crystal; space group; system; theory; remark; result
CuI; P-3m1; holes; r2SCAN with spin–orbit coupling; -; "(PF/τ)_max (300 K) 3.8 ×10¹⁰ W/(m K² s); (PF/τ)_max (600 K) 16 ×10¹⁰ W/(m K² s); (PF/τ)_max (900 K) 31 ×10¹⁰ W/(m K² s)"
C2 Ca1; I4/mmm; negative charge carriers (e⁻); r2SCAN with spin–orbit coupling; -; "(PF/τ)_max (300 K) 7.4 ×10¹⁰ W/(m K² s); (PF/τ)_max (600 K) 21 ×10¹⁰ W/(m K² s); (PF/τ)_max (900 K) 37 ×10¹⁰ W/(m K² s)"
P2 Sn1 Zn1; P-4m2; negative charge carriers (e⁻); HSE06 with spin–orbit coupling; -; "maximum PF/τ at 300 K with a Seebeck coefficient of at least 100 μV/K in magnitude 4.8 ×10¹⁰ W/(m K² s); maximum PF/τ at 600 K with a Seebeck coefficient of at least 100 μV/K in magnitude 15 ×10¹⁰ W/(m K² s); maximum PF/τ at 900 K with a Seebeck coefficient of at least 100 μV/K in magnitude 39 ×10¹⁰ W/(m K² s)"
rock-salt NdSb; -; negative charge carriers (e⁻); HSE06; -; "(PF/τ)_max (300 K) 1.1 ×10¹⁰ W/(m K² s); (PF/τ)_max (600 K) 4.2 ×10¹⁰ W/(m K² s); (PF/τ)_max (900 K) 9.3 ×10¹⁰ W/(m K² s)"
ordered Sr0.5Ca0.5Te0.5Se0.5; R3m; valence-band holes; r2SCAN with spin–orbit coupling; -; "maximum PF/τ at 300 K with a Seebeck coefficient of at least 100 μV/K in magnitude 2.7 ×10¹⁰ W/(m K² s); maximum PF/τ at 600 K with a Seebeck coefficient of at least 100 μV/K in magnitude 12 ×10¹⁰ W/(m K² s)"
Ga1 Nb1 O4; I-4; valence-band holes; r2SCAN with spin–orbit coupling; The holes are so heavy that they may hop rather than move in bands, which the calculation assumes; "(PF/τ)_max (300 K) 24 ×10¹⁰ W/(m K² s); (PF/τ)_max (600 K) 30 ×10¹⁰ W/(m K² s); (PF/τ)_max (900 K) 30 ×10¹⁰ W/(m K² s)"
Pt2SeS; P-4m2; holes; HSE06 with spin–orbit coupling; -; "(PF/τ)_max (300 K) 32 ×10¹⁰ W/(m K² s); (PF/τ)_max (600 K) 76 ×10¹⁰ W/(m K² s); (PF/τ)_max (900 K) 110 ×10¹⁰ W/(m K² s)"
KAuF4; I4/mcm; holes; HSE06 with spin–orbit coupling; The holes are so heavy that they may hop rather than move in bands, which the calculation assumes; "(PF/τ)_max (300 K) 18 ×10¹⁰ W/(m K² s); (PF/τ)_max (600 K) 17 ×10¹⁰ W/(m K² s); (PF/τ)_max (900 K) 14 ×10¹⁰ W/(m K² s)"
Mg2 Nb2 O7; C2/m; valence-band holes; r2SCAN with spin–orbit coupling; -; maximum PF/τ at 300 K with a Seebeck coefficient of at least 100 μV/K in magnitude 8.2 ×10¹⁰ W/(m K² s)
Au1 Cs1 F4; Immm; valence-band holes; HSE06 with spin–orbit coupling; -; "(PF/τ)_max (300 K) 7.6 ×10¹⁰ W/(m K² s); (PF/τ)_max (600 K) 8.7 ×10¹⁰ W/(m K² s); (PF/τ)_max (900 K) 7.5 ×10¹⁰ W/(m K² s)"
Al2 Be1 N4 Si1; I-42m; negative charge carriers (e⁻); HSE06 with spin–orbit coupling; -; "maximum PF/τ at 300 K with a Seebeck coefficient of at least 100 μV/K in magnitude 2.7 ×10¹⁰ W/(m K² s); maximum PF/τ at 600 K with a Seebeck coefficient of at least 100 μV/K in magnitude 19 ×10¹⁰ W/(m K² s)"
Ba1 La2 O5 Zn1; I4/mcm; valence-band holes; HSE06 with spin–orbit coupling; -; "(PF/τ)_max (300 K) 8.4 ×10¹⁰ W/(m K² s); (PF/τ)_max (600 K) 23 ×10¹⁰ W/(m K² s); (PF/τ)_max (900 K) 32 ×10¹⁰ W/(m K² s)"
Ag2 Ge1 Te3; Cc; negative charge carriers (e⁻); HSE06 with spin–orbit coupling; -; "(PF/τ)_max (300 K) 6.4 ×10¹⁰ W/(m K² s); (PF/τ)_max (600 K) 17 ×10¹⁰ W/(m K² s); (PF/τ)_max (900 K) 24 ×10¹⁰ W/(m K² s)"
anti-Ruddlesden–Popper Ca4Bi2O; -; negative charge carriers (e⁻); r2SCAN with spin–orbit coupling; The undoped crystal's own electrons and holes change the coefficient by 10 μV/K or more up to 10¹⁸ per cm³ at 900 K, and the second set's often at heavier doping and lower temperature too. Those values hang on the gap, and on giving electrons and holes the same relaxation time. r2SCAN usually makes a gap too narrow. HSE06 gives these bands a gap of 0.87 eV; "(PF/τ)_max (300 K) 3.7 ×10¹⁰ W/(m K² s); (PF/τ)_max (600 K) 14 ×10¹⁰ W/(m K² s); (PF/τ)_max (900 K) 28 ×10¹⁰ W/(m K² s)"
sudovikovite (PtSe2); -; negative charge carriers (e⁻); HSE06 with spin–orbit coupling; -; maximum PF/τ at 300 K with a Seebeck coefficient of at least 100 μV/K in magnitude 28 ×10¹⁰ W/(m K² s)
Ca1 Hf1 O3; R-3; valence-band holes; HSE06 with spin–orbit coupling; -; "(PF/τ)_max (300 K) 26 ×10¹⁰ W/(m K² s); (PF/τ)_max (600 K) 27 ×10¹⁰ W/(m K² s); (PF/τ)_max (900 K) 25 ×10¹⁰ W/(m K² s)"
Ba1 La2 O5 Pd1; P4/mbm; valence-band holes; r2SCAN with spin–orbit coupling; -; "(PF/τ)_max (300 K) 13 ×10¹⁰ W/(m K² s); (PF/τ)_max (600 K) 19 ×10¹⁰ W/(m K² s); (PF/τ)_max (900 K) 19 ×10¹⁰ W/(m K² s)"
Ca1 Cu1 S2 Sc1 Se1; Cmcm; valence-band holes; r2SCAN with spin–orbit coupling; The undoped crystal's own electrons and holes change the coefficient by 10 μV/K or more up to 10¹⁸ per cm³ at 900 K, and the second set's often at heavier doping and lower temperature too. Those values hang on the gap, and on giving electrons and holes the same relaxation time. r2SCAN usually makes a gap too narrow. HSE06 gives these bands a gap of 1.64 eV; "(PF/τ)_max (300 K) 11 ×10¹⁰ W/(m K² s); (PF/τ)_max (600 K) 29 ×10¹⁰ W/(m K² s); (PF/τ)_max (900 K) 42 ×10¹⁰ W/(m K² s)"
Na2MgAlF7; Imma; holes; HSE06 with spin–orbit coupling; The holes are so heavy that they may hop rather than move in bands, which the calculation assumes; "(PF/τ)_max (300 K) 11 ×10¹⁰ W/(m K² s); (PF/τ)_max (600 K) 11 ×10¹⁰ W/(m K² s); (PF/τ)_max (900 K) 9.1 ×10¹⁰ W/(m K² s)"
Ba5 O21 Si8; C2/c; negative charge carriers (e⁻); r2SCAN with spin–orbit coupling; -; "(PF/τ)_max (300 K) 2.9 ×10¹⁰ W/(m K² s); (PF/τ)_max (600 K) 7.1 ×10¹⁰ W/(m K² s); (PF/τ)_max (900 K) 11 ×10¹⁰ W/(m K² s)"
Al3 N1 O3; R-3m; valence-band holes; HSE06 with spin–orbit coupling; -; "(PF/τ)_max (300 K) 29 ×10¹⁰ W/(m K² s); (PF/τ)_max (600 K) 70 ×10¹⁰ W/(m K² s); (PF/τ)_max (900 K) 93 ×10¹⁰ W/(m K² s)"
Ca2 Cl1 N1; R-3m; negative charge carriers (e⁻); r2SCAN with spin–orbit coupling; -; "(PF/τ)_max (300 K) 12 ×10¹⁰ W/(m K² s); (PF/τ)_max (600 K) 32 ×10¹⁰ W/(m K² s); (PF/τ)_max (900 K) 57 ×10¹⁰ W/(m K² s)"
Ga1 Ge1 Sb1; P-3m1; negative charge carriers (e⁻); r2SCAN with spin–orbit coupling; The undoped crystal's own electrons and holes change the coefficient by 10 μV/K or more up to 10²⁰ per cm³ at 300 K, up to 10²⁰ at 600 K and up to 10²⁰ at 900 K, and the second set's often at heavier doping and lower temperature too. Those values, of which some even have their sign reversed, hang on the overlap, and on giving electrons and holes the same relaxation time. r2SCAN can close a real gap. HSE06 gives these bands no gap; "(PF/τ)_max (300 K) 4.0 ×10¹⁰ W/(m K² s); (PF/τ)_max (600 K) 16 ×10¹⁰ W/(m K² s); (PF/τ)_max (900 K) 34 ×10¹⁰ W/(m K² s)"
Ag1 Al2 Cu1 S4; I-42m; valence-band holes; r2SCAN with spin–orbit coupling; -; "(PF/τ)_max (300 K) 13 ×10¹⁰ W/(m K² s); (PF/τ)_max (600 K) 31 ×10¹⁰ W/(m K² s); (PF/τ)_max (900 K) 38 ×10¹⁰ W/(m K² s)"